DFT results

At the HISS level, a (1 0 0)-oriented surface of SrZnOTe (space group Cmc2_1, #36) (4.2 Å slab) shows an electron affinity χ of 2.28 eV. According to r2SCAN+rVV10, a neutral missing Ru atom (next to 3 Pd, 2 Pt, 3 Ru and 5 Si) in Ru3PtPd2Si3 (space group Pm, #6) (36-atom cell, chemical potentials of the pure elements) has a formation energy E_f of 0.64 eV. At the DFT (PBEsol) level, VPdAu (space group I4mm, #107) shows a minimum optical phonon frequency ω_min at the Γ point (imaginary modes negative) of 98.71 cm-1. At the DFT (PBEsol) level, a (1 1 0)-oriented surface of Fe2Pt3Ni (space group P4/mmm, #123) (5.7 Å slab) shows a γ_surf of 2.53 J/m2. At the PBEsol+DMFT level, a neutral La vacancy (site 1 of 3) in SrLa3Ti4O12 (space group Pmm2) (40-atom cell) shows a maximum long-time d-shell magnetic moment in the paramagnetic phase of 0.208 Bohr magnetons and a largest instantaneous d-electron local moment of 1.254 Bohr magnetons. According to DFT (PBEsol), Cu substituting for Zn (site 1 of 2) in Mg3CdZn2O6 (space group Pmm2, #25) (substituted fraction x = 1/8) has an energy of substitution of 2.61 eV. According to hybrid DFT (HSE06), alpha-Pt2Si has a D(E) averaged from about 0.4 eV below to about 0.4 eV above E_F of 0.207 states/eV per atom. According to PET-OMat-S (machine-learned potential), AuAgS4 (space group P2/c, #13) has a ΔE_f of -0.02 eV atom⁻¹. According to DFT (r2SCAN), Cu substituting for Si in 1T-SiTe2 (substituted fraction x = 1/9) has a D(E) averaged from about 0.4 eV below to about 0.4 eV above E_F of 0.385 states/eV per atom. According to mBEEF, neutral Y on the Al site (next to 10 Al) in YRuAl11 (space group P-1, #2) (26-atom cell, chemical potentials of the pure elements) (remark: doubtful: it includes the strain energy of another functional's geometry) has a formation energy E_f of 0.76 eV. According to r2SCAN+rVV10, a (1 0 0)-oriented surface of Co4Cu (space group I4/m, #87) (8.2 Å slab) has a work function of 4.21 eV. According to BEEF-vdW, a film, in (11-20) orientation, of MgCd2HgTe4 (thickness ≈ 9 Å, S substituted for the outermost Te) has a VBM depth below vacuum of 5.72 eV. At the DFT (r2SCAN) level, the (110) surface of Fr2Pd3Te4 (space group Fmmm) (8.9 Å film) shows a work function of 3.44 eV. According to hybrid DFT (HSE06), a neutral missing Ga atom (5-fold site) in Sr2AgGa3Ge4 (space group P-4m2, #115) (30-atom supercell) has a D(E) averaged from about 0.4 eV below to about 0.4 eV above E_F of 0.287 states/eV per atom. At the PET-OMat-S+D3(BJ) (machine-learned potential) level, a (11-20)-oriented surface of CsLaTe2 (space group R-3m, #166) (4.7 Å slab) shows a γ_surf of 0.43 J/m2. According to hybrid DFT (HSE06), Zn substituting for Ag in Ag2HgO4 (space group I41/a) (1 in 8) has a theoretical largest gap near E_F of 1.204 eV, a theoretical HOMO-LUMO gap of 1.204 eV, a net μ_spin per cell of 1 Bohr magnetons and a max. atomic spin moment m_s of 0.228 Bohr magnetons. According to hybrid DFT (HSE06), HfRuRhIn (space group F-43m) has a D(E) averaged from about 0.4 eV below to about 0.4 eV above E_F of 0.114 states/eV per atom. At the PET-OMat-S (machine-learned potential) level, Zn substituting for Al in LiCd2AlSe4 (space group I-4, #82) (substituted fraction x = 1/5) shows an energy of substitution of 1.21 eV. At the rVV10 level, Zr substituting for Nb in Ba2BiNbO6 (space group I4/m, #87) (substituted fraction x = 1/4) (remark: doubtful: it includes the strain energy of another functional's geometry) shows an energy of substitution of -0.75 eV. At the HSE03 level, a (11-20)-oriented surface of MgCd4Se2Te3 (space group R3m, #160) (6.7 Å slab) shows an electron affinity χ of 3.68 eV. According to r2SCAN-L, neutral Cu on the Si site in LuCu2Si2 (space group I4/mmm, #139) (25-atom cell, chemical potentials of the pure elements) (remark: doubtful: it includes the strain energy of another functional's geometry) has a formation energy E_f of 0.89 eV. According to rMS-RPBEl, Zr4HfTaMo2C8 (space group C2/m, #12) (remark: doubtful: it includes the strain energy of another functional's geometry) has an alloy formation enthalpy from the P2/m parent compounds Zr2TaMoC4 and Zr2HfMoC4 of -1.037 meV per atom. At the DFT (r2SCAN) level, Ag5F3Br2 (space group C2/m, #12) shows a minimum optical phonon frequency ω_min at the Γ point (imaginary modes negative) of 24.47 cm-1. At the r2SCAN+D3(BJ) level, a two-dimensional structure of ZrPtSSe3 (space group Cm, #8) (2-layer stack) shows a cleavage energy E_cl of 0.38 J/m2. At the DFT-LDA level, a neutral missing S atom (next to 2 Hf and 1 Zr) in Hf2Zr2SnS10 (space group P-1, #2) (30-atom cell, chemical potentials of the pure elements) (remark: doubtful: it includes the strain energy of another functional's geometry) shows a formation energy E_f of 2.85 eV. According to MS1, a neutral missing Zn atom (site 2 of 4) in Cd3Zn4S7 (space group Cm, #8) (28-atom cell, chemical potentials of the pure elements) (remark: doubtful: it includes the strain energy of another functional's geometry) has a formation energy E_f of 4.23 eV. According to DFT-LDA, vanadium substituting for La in monoclinic LaNbO4 (substituted fraction x = 1/4) has a net μ_spin per cell of 2 Bohr magnetons and a max. atomic spin moment m_s of 1.785 Bohr magnetons. At the hybrid DFT (HSE06) level, Lu substituting for La (4-fold site) in La3O4At (space group P4/mmm, #123) (substituted fraction x = 1/12) shows a theoretical largest gap near E_F of 3.623 eV and a theoretical HOMO-LUMO gap of 3.623 eV. According to r2SCAN-L, Au8Ga2Sb (space group C2/m, #12) has a V/N of 19.2 Å³/atom. At the DFT (PBEsol) level, Zn substituting for Pd (site 1 of 5) in MgHf3Pd12 (space group P4/mmm, #123) (substituted fraction x = 1/24) (remark: doubtful) shows a D(E) averaged from about 0.4 eV below to about 0.4 eV above E_F of 0.154 states/eV per atom. At the DFT (PBEsol) level, Pb substituting for In (site 1 of 3) in In7Te10 (space group R32, #155) (substituted fraction x = 1/14) (remark: doubtful: the moment doesn't fit the electron count, so bands are partly filled on this k-mesh) shows a net μ_spin per cell of 0.707 Bohr magnetons and a max. atomic spin moment m_s of 0.072 Bohr magnetons. At the HSEsol level, neutral Cr on the P site (9-fold site) in UCr6P4 (space group P-6m2, #187) (33-atom supercell) shows a D(E) averaged from about 0.4 eV below to about 0.4 eV above E_F of 0.656 states/eV per atom.